Formula, Symmetry, Theory, Orientationally averaged effective hole mass (harmonic average) [m_0]
Sr2PbS3, P-3m1, SCAN+rVV10, 0.488